[PET-OMat-S (machine-learned potential)] In2Se (P63/mmc): formation energy = -0.31 eV/atom
[DFT-PBEsol] Ni3CoPd2Fe2Mn4 (I4mm): formation energy = 0.03 eV/atom
[DFT-r2SCAN] intermetallic Fe6Ga2Al (C2/m): formation energy = -0.13 eV/atom
[DFT-PBEsol] K2O6IBr (R3m): formation energy = -0.92 eV/atom
[DFT-PBEsol] CdNa2BrCl3 (Amm2): formation energy = -1.51 eV/atom
[r2SCAN+rVV10] InCrO3 (Pnma) (remark: not the ground state; doubtful: it includes the strain energy of another functional's geometry): formation energy = -2.16 eV/atom
[WC] intermetallic SrMg2In6 (Immm) (remark: doubtful: it includes the strain energy of another functional's geometry): formation energy = -0.17 eV/atom
[DFT-HSE06] intermetallic BaNi3 (R-3m) (remark: doubtful: it includes the strain energy of another functional's geometry): formation energy = 0.10 eV/atom
[SCAN+rVV10] yttrium iron fluoride (YFeF6) (C2/m) (remark: doubtful: it includes the strain energy of another functional's geometry): formation energy = -3.45 eV/atom
[BEEF-vdW] Fe6Co (I4/mmm) (remark: doubtful: it includes the strain energy of another functional's geometry): formation energy = -0.01 eV/atom
[PET-OMat-S (machine-learned potential)] GeAs5 (C2/m): formation energy = 0.14 eV/atom
[SevenNet-0 (machine-learned potential)] YScAlInN4 (Cm): formation energy = -1.09 eV/atom